Simulation summary

compound; space group; system; method; surface energy σ [J/m^2]
cubic dysprosium rhodium germanide Dy3Rh4Ge13; Pm-3n; (111) slab; r²SCAN; 1.14
orthorhombic lanthanum indate; Pnma; (120) slab; r²SCAN; 1.31